Simulation summary

## SiClF3* → SiF3* + Cl* on the Ni/Si-terminated NiSi(010) surface (lattice parameters b < a < c)
harmonic transition-state theory on optB88-vdW//rev-vdW-DF2 results
remark: the same calculation in rev-vdW-DF2 missed its lab check on barriers
log10 of the forward rate constant in s⁻¹ at 200 °C: 7.3
log10 of the forward rate constant in s⁻¹ at 300 °C: 8.1
log10 of the forward rate constant in s⁻¹ at 400 °C: 8.7
log10 of the site-normalized backward rate constant in s⁻¹ at unit coverages, 300 °C: 0.0
log10 of the reactive sticking coefficient at 300 °C: -4.9

## the reaction CH3CHCHC* → CH2CHCHC* + H* on Al-terminated Ni2Al3(10-11)
harmonic transition-state theory on r2SCAN+rVV10//rev-vdW-DF2 results
remark: the same calculation in rev-vdW-DF2 missed its lab check on barriers
log10 of the forward rate constant in s⁻¹ at 200 °C: 1.4
log10 of the forward rate constant in s⁻¹ at 300 °C: 3.2
log10 of the forward rate constant in s⁻¹ at 400 °C: 4.5
log10 of the site-normalized backward rate constant in s⁻¹ at unit coverages, 300 °C: 0.0

## the reaction Al(N(CH3)2)3* + ZrCp2Cl2* → Al(N(CH3)2)3Cl* + ZrCp2Cl* on Al-terminated D023-ZrAl3(110)
harmonic transition-state theory on optB88-vdW//rev-vdW-DF2 results
remark: the same calculation in rev-vdW-DF2 missed its lab check on barriers
log10 of the forward rate coefficient in s⁻¹ per surface site at 200 °C, for unit coverages of the reactants: -0.6
log10 of the forward rate coefficient in s⁻¹ per surface site at 300 °C, for unit coverages of the reactants: 1.7
log10 of the forward rate coefficient in s⁻¹ per surface site at 400 °C, for unit coverages of the reactants: 3.2
log10 of the site-normalized backward rate constant in s⁻¹ at unit coverages, 300 °C: 1.7

## CH3CH(CH)O* dissociation to CH3CHCH* and O* on C54-phase TiSi2(131) with mixed Si/Ti termination (indexed with a < b < c)
harmonic transition-state theory on RPBE//rev-vdW-DF2 results
log10 of the forward rate constant in s⁻¹ at 200 °C: 6.2
log10 of the forward rate constant in s⁻¹ at 300 °C: 7.4
log10 of the forward rate constant in s⁻¹ at 400 °C: 8.3
log10 of the site-normalized backward rate constant in s⁻¹ at unit coverages, 300 °C: -2.6

## CO* → C* + O* at the Si-terminated TaSi2(10-12) surface covered beforehand by 15.7 Si per square nanometre, 1.53 nm² cell
harmonic transition-state theory on RPBE//rev-vdW-DF2 results
remark: an adsorbed state may be short-lived; the layer has a lower arrangement that the search missed; the saddle has no imaginary mode on a rigid slab; the surface itself rearranges; the layer is metastable
log10 of the forward rate constant in s⁻¹ at 200 °C: 1.4
log10 of the forward rate constant in s⁻¹ at 300 °C: 3.2
log10 of the forward rate constant in s⁻¹ at 400 °C: 4.5

## surface dissociation step O2(ad) → 2 O(ad) on iridium(100)
harmonic transition-state theory on RPBE//rev-vdW-DF2 results
remark: it probably has a faster way to split
log10 of the forward rate constant in s⁻¹ at 200 °C: 12.3
log10 of the forward rate constant in s⁻¹ at 300 °C: 12.5
log10 of the forward rate constant in s⁻¹ at 400 °C: 12.6
log10 of the site-normalized backward rate constant in s⁻¹ at unit coverages, 300 °C: -5.6
log10 of the reactive sticking coefficient at 300 °C: 0.0

## cleavage of adsorbed AlH2(hfac) into surface-bound AlH2 and hexafluoroacetylacetonate fragments on Cu(111), hfac: hexafluoroacetylacetonate
harmonic transition-state theory on r2SCAN+rVV10//rev-vdW-DF2 results
remark: the same calculation in rev-vdW-DF2 missed its lab check on barriers; a bond is so stretched that an adsorbate may be little more than its pieces; DFT didn't follow the whole path
log10 of the forward rate constant in s⁻¹ at 200 °C: -4.6
log10 of the forward rate constant in s⁻¹ at 300 °C: -1.4
log10 of the forward rate constant in s⁻¹ at 400 °C: 0.9

## elementary step AlI3* → AlI2* + I* on the Al termination of Al3Ta(110) at 17.9 nm⁻² Ta precoverage, 1.4 nm² cell
harmonic transition-state theory on r2SCAN+rVV10//rev-vdW-DF2 results
remark: the same calculation in rev-vdW-DF2 missed its lab check on clean surfaces' barriers; an adsorbed state may be short-lived; it may split as it lands; may be too fast, as any rise to the separated fragments isn't counted; further bonds break past the saddle
log10 of the forward rate constant in s⁻¹ at 200 °C: 11.8
log10 of the forward rate constant in s⁻¹ at 300 °C: 11.9
log10 of the forward rate constant in s⁻¹ at 400 °C: 12.0

## decomposition of surface-bound CH3OH to surface-bound CH3O and H on Mo(321) with 3.6 coadsorbed N(CH3)2 per nm², 1.11 nm² cell
harmonic transition-state theory on r2SCAN+rVV10//rev-vdW-DF2 results
remark: the same calculation in rev-vdW-DF2 missed its lab check on clean surfaces' barriers
log10 of the forward rate constant in s⁻¹ at 200 °C: 12.2
log10 of the forward rate constant in s⁻¹ at 300 °C: 12.3
log10 of the forward rate constant in s⁻¹ at 400 °C: 12.4
log10 of the site-normalized backward rate constant in s⁻¹ at unit coverages, 300 °C: -6.0

## the reaction SiCl4* → SiCl3* + Cl* on Co/Si-terminated CoSi(100) precovered with 13.7 Si per nm², 1.17 nm² cell
harmonic transition-state theory on rev-vdW-DF2 results
remark: this method missed its lab check on clean surfaces' barriers; the saddle is mainly another motion than the bond's breaking; may be too fast, as any rise to the separated fragments isn't counted
log10 of the forward rate constant in s⁻¹ at 200 °C: 6.4
log10 of the forward rate constant in s⁻¹ at 300 °C: 7.4
log10 of the forward rate constant in s⁻¹ at 400 °C: 8.1
log10 of the reactive sticking coefficient at 300 °C: -4.8

## reaction HfCp2* → Hf(Cp)* + (Cp)* on Hf/N-terminated HfN(100)
harmonic transition-state theory on rev-vdW-DF2 results
remark: this method missed its lab check on barriers; DFT didn't follow the whole path
log10 of the forward rate constant in s⁻¹ at 200 °C: 3.2
log10 of the forward rate constant in s⁻¹ at 300 °C: 5.1
log10 of the forward rate constant in s⁻¹ at 400 °C: 6.4
log10 of the site-normalized backward rate constant in s⁻¹ at unit coverages, 300 °C: 6.0

## elementary step Si3H8* → SiH3SiHSiH3* + H* on the Si termination of tetragonal MoSi2(112) at 14.5 nm⁻² F precoverage, 1.24 nm² cell
harmonic transition-state theory on optB88-vdW//rev-vdW-DF2 results
remark: the same calculation in rev-vdW-DF2 missed its lab check on clean surfaces' barriers; the surface itself rearranges; the layer rearranges into a lower form than its reference; the layer has a lower arrangement that the search missed; counts from the reactant's rearranged layer; may include a further rebuilding of the surface
log10 of the forward rate constant in s⁻¹ at 200 °C: -1.4
log10 of the forward rate constant in s⁻¹ at 300 °C: 0.9
log10 of the forward rate constant in s⁻¹ at 400 °C: 2.6

## reaction Ru(cymene)(tmm)* → Ru(tmm)* + cymene* on Ru(0001) precovered with 7.5 NH per nm², 1.59 nm² cell, cymene: p-cymene, tmm: trimethylenemethane
harmonic transition-state theory on RPBE//rev-vdW-DF2 results
remark: the layer has a lower arrangement that the search missed; the path may rise further; only an estimate, as no saddle converged; may be too fast, as any rise to the separated fragments isn't counted; the reactant is unbound in this method, so this means little
log10 of the forward rate constant in s⁻¹ at 200 °C: 5.7
log10 of the forward rate constant in s⁻¹ at 300 °C: 6.9
log10 of the forward rate constant in s⁻¹ at 400 °C: 7.7

## CH3C(CH2)CH2(ads) → CH3C(CH)CH2(ads) + H(ads) on Al/Cu-terminated η2-CuAl(001) in the b < c < a axis setting
harmonic transition-state theory on RPBE//rev-vdW-DF2 results
log10 of the forward rate constant in s⁻¹ at 200 °C: 0.6
log10 of the forward rate constant in s⁻¹ at 300 °C: 2.8
log10 of the forward rate constant in s⁻¹ at 400 °C: 4.4
log10 of the site-normalized backward rate constant in s⁻¹ at unit coverages, 300 °C: 5.6

## reaction Co(acac)3* → Co(CH3C(O)CHC(CH2)O)(acac)2* + H* on Si-terminated CoSi2(111) precovered with 2.0 N(CH3)2 per nm², 1.49 nm² cell, acac: acetylacetonate
harmonic transition-state theory on r2SCAN+rVV10//rev-vdW-DF2 results
remark: the same calculation in rev-vdW-DF2 missed its lab check on clean surfaces' barriers; may be too fast, as any rise to the separated fragments isn't counted
log10 of the forward rate constant in s⁻¹ at 200 °C: -1.3
log10 of the forward rate constant in s⁻¹ at 300 °C: 0.9
log10 of the forward rate constant in s⁻¹ at 400 °C: 2.4
log10 of the reactive sticking coefficient at 300 °C, neglecting site blocking by the layer: -9.9

## reaction Sc(acac)3* → Sc(acac)2* + acac* on Al/Sc-terminated Al3Sc(111) precovered with 10.3 Sc per nm², 2.03 nm² cell, acac: acetylacetonate
harmonic transition-state theory on rev-vdW-DF2 results
remark: this method missed its lab check on clean surfaces' barriers; the surface itself rearranges; it may split as it lands; the saddle has no imaginary mode on a rigid slab; may be too fast, as any rise to the separated fragments isn't counted
log10 of the forward rate constant in s⁻¹ at 200 °C: 9.3
log10 of the forward rate constant in s⁻¹ at 300 °C: 10.0
log10 of the forward rate constant in s⁻¹ at 400 °C: 10.5

## the reaction Nb(CH3)3Cl2* + H* → Nb(CH3)2Cl2* + CH4* on Si-terminated NbSi2(10-12) precovered with 9.8 H per nm², 1.53 nm² cell
harmonic transition-state theory on optB88-vdW//rev-vdW-DF2 results
remark: the same calculation in rev-vdW-DF2 missed its lab check on clean surfaces' barriers; the layer rearranges into a higher form than its reference, and a lower one may exist; may be too fast, as any rise to the separated fragments isn't counted
log10 of the forward rate coefficient in s⁻¹ per surface site at 200 °C, for unit coverages of the reactants: 8.7
log10 of the forward rate coefficient in s⁻¹ per surface site at 300 °C, for unit coverages of the reactants: 9.6
log10 of the forward rate coefficient in s⁻¹ per surface site at 400 °C, for unit coverages of the reactants: 10.2

## dissociation of adsorbed RhCl2 into adsorbed RhCl and Cl on Rh(100)
harmonic transition-state theory on optB88-vdW//rev-vdW-DF2 results
remark: the same calculation in rev-vdW-DF2 missed its lab check on barriers
log10 of the forward rate constant in s⁻¹ at 200 °C: 11.0
log10 of the forward rate constant in s⁻¹ at 300 °C: 11.4
log10 of the forward rate constant in s⁻¹ at 400 °C: 11.6
log10 of the site-normalized backward rate constant in s⁻¹ at unit coverages, 300 °C: 9.1

## Ni(CO)4* → Ni(CO)3* + CO* on Ni-precovered, Si-terminated NiSi2(111) (15.6 Ni/nm²), 1.15 nm² cell
harmonic transition-state theory on rev-vdW-DF2 results
remark: this method missed its lab check on clean surfaces' barriers; an adsorbed state may be short-lived; it may split as it lands; the saddle is mainly another motion than the bond's breaking
log10 of the forward rate constant in s⁻¹ at 200 °C: 11.4
log10 of the forward rate constant in s⁻¹ at 300 °C: 11.6
log10 of the forward rate constant in s⁻¹ at 400 °C: 11.7

## CHOH(ads) → HCO(ads) + H(ads) on Al-terminated NiAl(100)
harmonic transition-state theory on r2SCAN+rVV10//rev-vdW-DF2 results
remark: the same calculation in rev-vdW-DF2 missed its lab check on barriers
log10 of the forward rate constant in s⁻¹ at 200 °C: 8.0
log10 of the forward rate constant in s⁻¹ at 300 °C: 8.9
log10 of the forward rate constant in s⁻¹ at 400 °C: 9.5
log10 of the site-normalized backward rate constant in s⁻¹ at unit coverages, 300 °C: -5.6

## reaction iPr-amd* → CH3CH(CH3)NCCH3* + CH3CH(CH3)N* on Al/Cu-terminated θ-CuAl2(101), iPr-amd: N,N'-diisopropylacetamidinate
harmonic transition-state theory on RPBE//rev-vdW-DF2 results
log10 of the forward rate constant in s⁻¹ at 200 °C: -0.8
log10 of the forward rate constant in s⁻¹ at 300 °C: 1.4
log10 of the forward rate constant in s⁻¹ at 400 °C: 2.9
log10 of the site-normalized backward rate constant in s⁻¹ at unit coverages, 300 °C: -3.3

## SiH4* + Br* → SiH3* + HBr* on Si-terminated tetragonal WSi2(112) at a precoverage of 6.4 Br/nm², 1.24 nm² cell
harmonic transition-state theory on RPBE//rev-vdW-DF2 results
remark: the surface itself rearranges; the layer rearranges into a higher form than its reference, and a lower one may exist; the layer has a lower arrangement that the search missed; the barrier may be too high, as the path starts above the reactants' lowest state
log10 of the forward rate coefficient in s⁻¹ per surface site at 200 °C, for unit coverages of the reactants: -16.2
log10 of the forward rate coefficient in s⁻¹ per surface site at 300 °C, for unit coverages of the reactants: -11.3
log10 of the forward rate coefficient in s⁻¹ per surface site at 400 °C, for unit coverages of the reactants: -7.8

## transfer of the cyclic CCHCHCHCH ligand from adsorbed Ni(cyclo[CCHCHCHCH])(NO) to the Ni(111) surface, giving Ni(NO)* and cyclo[CCHCHCHCH]*
harmonic transition-state theory on optB88-vdW//rev-vdW-DF2 results
remark: the same calculation in rev-vdW-DF2 missed its lab check on barriers; a ligand is bound by another atom than usual; an adsorbate's ring lies on the surface, and has nearly left its metal; close to its periodic image, so may depend on the cell's size
log10 of the forward rate constant in s⁻¹ at 200 °C: 0.2
log10 of the forward rate constant in s⁻¹ at 300 °C: 2.4
log10 of the forward rate constant in s⁻¹ at 400 °C: 4.0

## dissociation of adsorbed CH2N into adsorbed CH2 and N on Pt(111)
harmonic transition-state theory on rev-vdW-DF2 results
remark: this method missed its lab check on barriers
log10 of the forward rate constant in s⁻¹ at 200 °C: -5.2
log10 of the forward rate constant in s⁻¹ at 300 °C: -1.9
log10 of the forward rate constant in s⁻¹ at 400 °C: 0.4
log10 of the site-normalized backward rate constant in s⁻¹ at unit coverages, 300 °C: 0.0

## surface reaction Co(CH2CHCH2)(CO)3(ads) + O(ads) → Co(CH2CHCH2)(CO)2(ads) + CO2(ads) on Co(0001)
harmonic transition-state theory on rev-vdW-DF2 results
remark: this method missed its lab check on barriers; a ligand is bound by another atom than usual; the saddle is only one stage's, and another may be higher; DFT didn't follow the whole path
log10 of the forward rate coefficient in s⁻¹ per surface site at 200 °C, for unit coverages of the reactants: -2.7
log10 of the forward rate coefficient in s⁻¹ per surface site at 300 °C, for unit coverages of the reactants: -0.1
log10 of the forward rate coefficient in s⁻¹ per surface site at 400 °C, for unit coverages of the reactants: 1.8

## dissociation of adsorbed MoCl into adsorbed Mo and Cl on the Si-terminated Mo3Si(110) surface precovered with 5.9 O per nm², 1.35 nm² cell
harmonic transition-state theory on RPBE//rev-vdW-DF2 results
remark: the barrier may be too high, as the path starts above the reactants' lowest state; the layer rearranges into a higher form than its reference, and a lower one may exist
log10 of the forward rate constant in s⁻¹ at 200 °C: 0.6
log10 of the forward rate constant in s⁻¹ at 300 °C: 2.6
log10 of the forward rate constant in s⁻¹ at 400 °C: 4.0

## scission of surface-bound Al(C2H5)2 into surface-bound Al(C2H5) and C2H5 on the Al/Ru termination of RuAl(110)
harmonic transition-state theory on r2SCAN+rVV10//rev-vdW-DF2 results
remark: the same calculation in rev-vdW-DF2 missed its lab check on barriers; the slab's lower magnetic state isn't used
log10 of the forward rate constant in s⁻¹ at 200 °C: 12.2
log10 of the forward rate constant in s⁻¹ at 300 °C: 12.2
log10 of the forward rate constant in s⁻¹ at 400 °C: 12.2
log10 of the site-normalized backward rate constant in s⁻¹ at unit coverages, 300 °C: 8.3

## Si2H6* → SiH3SiH2* + H* on the Ni-terminated (100) surface of δ-Ni2Si (b < a < c setting) with 2.9 PF3/nm² preadsorbed, 1.05 nm² cell
harmonic transition-state theory on rev-vdW-DF2 results
remark: this method missed its lab check on clean surfaces' barriers; the layer rearranges into a higher form than its reference, and a lower one may exist; it may split as it lands
log10 of the forward rate constant in s⁻¹ at 200 °C: 13.0
log10 of the forward rate constant in s⁻¹ at 300 °C: 13.1
log10 of the forward rate constant in s⁻¹ at 400 °C: 13.1

## I elimination from adsorbed SiBrI to adsorbed SiBr on Si-terminated ZrSi2(021) (lattice axes c < a < b)
harmonic transition-state theory on RPBE//rev-vdW-DF2 results
log10 of the forward rate constant in s⁻¹ at 200 °C: 10.2
log10 of the forward rate constant in s⁻¹ at 300 °C: 10.6
log10 of the forward rate constant in s⁻¹ at 400 °C: 10.9
log10 of the site-normalized backward rate constant in s⁻¹ at unit coverages, 300 °C: 1.9

## CH3CH2CH2* → CH3CHCH2* + H* on Si/Ti-terminated Ti5Si3(0001)
harmonic transition-state theory on optB88-vdW//rev-vdW-DF2 results
remark: the same calculation in rev-vdW-DF2 missed its lab check on barriers; the program warned about an electronic state
log10 of the forward rate constant in s⁻¹ at 200 °C: 4.9
log10 of the forward rate constant in s⁻¹ at 300 °C: 6.3
log10 of the forward rate constant in s⁻¹ at 400 °C: 7.3
log10 of the site-normalized backward rate constant in s⁻¹ at unit coverages, 300 °C: -0.9

## reaction Rh(Cp)* → Rh(cyclo[CCHCHCHCH])* + H* on Si-terminated MnP-type RhSi(011) (axes b < a < c) precovered with 15.2 Si per nm², 1.58 nm² cell
harmonic transition-state theory on optB88-vdW//rev-vdW-DF2 results
remark: the same calculation in rev-vdW-DF2 missed its lab check on clean surfaces' barriers; the surface itself rearranges
log10 of the forward rate constant in s⁻¹ at 200 °C: -1.0
log10 of the forward rate constant in s⁻¹ at 300 °C: 1.3
log10 of the forward rate constant in s⁻¹ at 400 °C: 3.0

## MoOI4(ads) → MoI4(ads) + O(ads) on Si-terminated Mo5Si3(110)
harmonic transition-state theory on RPBE//rev-vdW-DF2 results
remark: the barrier may be far too high, as the path may not begin at the reactant's lowest pose
log10 of the forward rate constant in s⁻¹ at 200 °C: 4.0
log10 of the forward rate constant in s⁻¹ at 300 °C: 5.6
log10 of the forward rate constant in s⁻¹ at 400 °C: 6.6
log10 of the site-normalized backward rate constant in s⁻¹ at unit coverages, 300 °C: 2.1
log10 of the reactive sticking coefficient at 300 °C: 0.0